Y₂C₃N₆ (C2/m, #12) was studied in PET-MAD-S 1.6 (machine-learned potential), where its min. optical phonon freq. at Γ (imag. as negative) equals 104.8 cm^-1.
Mn₂FePt₂CoAl₂ (P4̄m2, #115) was studied in PBEsol, where its incompressibility equals 208 GPa.
Hg₂CrAl₃O₈ (R3̄m, #166) was studied in revTPSS (remark: doubtful), where its hole effective mass m_h* harmonically averaged over directions equals 3.999 m₀.
Within PBEsol+DMFT, Ni₃Sn (Fm3̄m, #225) is found to have a maximum long-time d-shell magnetic moment in the paramagnetic phase of 0.162 μ_B, a largest unscreened (instantaneous) d-shell local moment of 1.000 μ_B and an effective mass enhancement of 1.545.
PbMnCdF₆ (P312, #149) was studied in PBEsol, where its ρ_calc equals 5.625 g/cc, its average nearest-neighbor distance equals 2.162 angstrom, its a-axis lattice constant equals 5.712 angstrom, its unit-cell parameter c equals 5.104 angstrom and its average distance from the Cd site to its 6 nearest neighbors equals 2.238 angstrom.
Be₄Hg₃S₆Se (R3m, #160) was studied in HSE06, where its calculated band gap equals 1.3 eV.
Within SevenNet-l3i5+D3(BJ) (machine-learned potential), Ag5PO4F2 (Amm2) (+1.5% uniaxial strain along [100]) is found to have an average volume per atom of 14 Å3/atom.
Within PBEsol+SOC, CePt₂Zn₃ (P6/mmm, #191) (biaxial ε_∥ = -2%, (0001) plane) is found to have a near-Fermi-level density of states (DOS, window half-width ≈ 0.2 eV) of 1.291 states/eV per atom and a maximum spin magnetic moment on a single atom of 0.044 μ_B.
RbZnInCl₆ (P312, #149) was studied in optPBE-vdW, where its electron band mass equals 0.68 m₀.
Within r²SCAN, Mn₂Al (I4/mmm, #139) (biaxial ε_∥ = +0.5%, (110) plane) is found to have a calculated band gap of 0.0 eV.
CsRbAgBi (Ama2, #40) was studied in vdW-DF3-opt2 (remark: doubtful: it includes the strain energy of another functional's geometry), where its ΔE relative to P21/m equals 6.99 meV atom⁻¹.
Within r²SCAN, SnSe (I4/m, #87) (biaxial ε_∥ = +1.6%, (001) plane) is found to have an electron band mass of 0.52 m₀.
Ba5P2OSe (P4/mmm) was studied in MS1, where its ΔE_f equals -1.7 eV/atom.
C₄H₅BrN₂O (P1̄, #2) was studied in rVV10, where its hole effective mass m_h* harmonically averaged over directions equals 3.110 m₀.
Ru2SiGe (P3m1) was studied in WC (remark: doubtful: it includes the strain energy of another functional's geometry), where its ΔE relative to the P3̄m1 configuration equals 8.040 meV atom⁻¹.
NbMoTe₄ (P3̄m1, #164) was studied in r2SCAN+rVV10, where its near-Fermi-level density of states (DOS, window half-width ≈ 0.4 eV) equals 0.439 states/eV per atom.